First-principles data

1. SnCdPb$_3$Te$_5$ [Cm, monoclinic], (010) face, 9.0 Å slab: r²SCAN surface energy 0.20 J/m²